First-principles data

layered perovskite Ca2Nb2O7 (P2_1) was studied in DFT (r2SCAN), where its bulk modulus B equals 124 GPa.